When Si substituting for Ge (9-fold site) in Sr2Au2Ge3 [P21/m] (1 in 12) is calculated with PBEsol, the N(E) within ~0.4 eV of E<sub>F</sub> is 0.340 states/eV per atom.
We ran PBEsol on SnCdSe2 [P4/mmm] and found that its N(E) within ~0.2 eV of E<sub>F</sub> is 0.202 states/eV per atom and its mean Fermi speed is 7.308 10⁵ m/s.
When V<sub>2</sub>Ru<sub>4</sub>GaSi [P4<sub>2</sub>/mmc] is calculated with PBEsol+DMFT, the maximum long-time d-shell magnetic moment in the paramagnetic phase is 0.317 μ_B, the maximum short-time (τ = 0) d-shell moment is 1.806 μ_B and the m*/m<sub>band</sub> is 1.300.
When Sb substituting for Te (site 3 of 4) in TiMo3Te8 [Pmm2] (1 in 16) is calculated with r2SCAN (remark: doubtful: it includes the strain energy of another functional's geometry), the substitution energy is 1.28 eV.
When neutral V<sub>Pb</sub> (site 6 of 6) in Pb<sub>6</sub>S<sub>2</sub>Se<sub>3</sub>Te [P3m1] (36-atom cell, from the pure elements) is calculated with HSE06 (remark: doubtful: it includes the strain energy of another functional's geometry), the E<sub>form</sub> is 2.52 eV.
When Zn<sub>Cu</sub> in cupric molybdate-III (1 in 4) is calculated with AM05 (remark: not the ground state; doubtful), the total spin moment m<sub>s</sub> of the cell is 0.002 μ_B and the largest local magnetic moment (spin contribution) is 0.003 μ_B.
We ran HISS on S<sub>Cl</sub> in caesium sodium bismuth chloride (Cs<sub>2</sub>NaBiCl<sub>6</sub>) [Fm-3m] (1 in 18) (remark: doubtful: the cell's symmetry or starting geometry may have kept it from a lower structure) and found that its calculated HOMO-LUMO energy gap ΔE<sub>HL</sub> is 0.000 eV.
When Pd<sub>4</sub>NiAl<sub>5</sub> [P4/mmm] is calculated with r2SCAN+rVV10, the N(E) within ~0.2 eV of E<sub>F</sub> is 0.310 states/eV per atom.
When a (001)-oriented surface of BaCa<sub>2</sub>Sn [Cmcm] (4.5 Å film) is calculated with r2SCAN, the mean distance to the closest neighbouring atom is 3.364 Å, the separation of the film's two opposite outermost atomic planes is 3.323 Å and the closest atom–atom distance is 3.207 Å.
When BAl<sub>3</sub>Sb<sub>2</sub>As<sub>2</sub> [Cmm2] is calculated with r2SCAN (remark: doubtful: the gap is so narrow that the bands may be crossed or inverted), the calculated energy gap is 0.09 eV.
When BaSrY<sub>2</sub>F<sub>10</sub> [C2/m] is calculated with HSE06 (remark: doubtful: the cells may differ in a second way, such as a distortion that only some of them made, so their differences needn't come from the stated change), the energy relative to the composition-weighted average of SrYF<sub>5</sub> and BaYF<sub>5</sub> in their Immm forms is -6.848 meV atom⁻¹.
When La<sub>2</sub>PSe [C2/c] is calculated with r2SCAN, the average distance from P to its 6 nearest neighbors is 2.992 Å.
When a (10-10)-oriented surface of RuCuZn<sub>2</sub> [R-3m] (7.7 Å film) is calculated with HSEsol, the N(E) within ~0.2 eV of E<sub>F</sub> is 0.396 states/eV per atom.
We ran r2SCAN on neutral Ti<sub>Hf</sub> in HfTiAl<sub>2</sub> [P4/mmm] (32-atom cell, from the pure elements) and found that its E<sub>form</sub> is -0.06 eV.
We ran WC on K<sub>2</sub>MgGeS<sub>4</sub> [C2] and found that its conduction-band effective mass is 0.37 m_0.
When a (100)-oriented surface of MgSc<sub>2</sub>Sn<sub>2</sub> [P4/mbm] (7.4 Å film) is calculated with r2SCAN+rVV10, the surface energy γ is 1.32 J m-2.